| formula | space group | system | theory | strain-induced change in total energy [meV atom⁻¹] | direction-averaged in-plane stress σ_ip (positive for tension) [GPa] |
|---|---|---|---|---|---|
| Ti2WAl5 | Pmm2 | biaxially strained by -1% in the (001) plane | PET-OMat-S (machine-learned potential) | 1.790 | -1.820 |